Calculated properties

- N_O+H near the a-SiO2/a-InGaZnO4 interface (model 2), 1.8 Å into the amorphous SiO2 from interface 1: HSE06 (remark: one site in one model; the passivant doesn't stay bonded at the defect; this method missed its lab check) +3/+2 trap level above the valence band edge of amorphous InGaZnO4 0.62 eV, +2/0 trap level above the valence band edge of amorphous InGaZnO4 0.81 eV
- V_O near the a-Al2O3/a-InGaZnO4 interface, 0.4 Å into the amorphous Al2O3 from interface 2, at a site bonded to 2 Al + 2 In: r²SCAN (remark: one site in one model; one charge is only metastable; includes a wider rearrangement of the stack; not converged with the cell's size; an unsure charge correction; a lower structure may be missing; the same calculation in HSE06 missed its lab check) +2/+1 trap level above the valence band edge of amorphous InGaZnO4 3.01 eV, +2/0 trap level above the valence band edge of amorphous InGaZnO4 2.34 eV
- V_O near the a-HfO2/a-InGaZnO4 interface, 4.0 Å into the amorphous InGaZnO4 from interface 1, at a site bonded to 3 Ga: HSE06 (remark: one site in one model; a metastable level; the glass itself may hold the carrier; not converged with the cell's size; this method missed its lab check) +1/0 trap level above the valence band edge of amorphous InGaZnO4 2.05 eV, energy from the +1/0 transition level up to the amorphous InGaZnO4 CBM 0.58 eV, +1/0 trap level above the valence band edge of amorphous HfO2 1.80 eV, energy from the +1/0 transition level up to the amorphous HfO2 CBM 3.75 eV